CN2Si in Pmn21, orthorhombic; PBEsol+D3 (remark: doubtful: it includes the strain energy of another functional's geometry); mixing energy relative to CN and SiN in the Pnnm structure: 260.3 meV/atom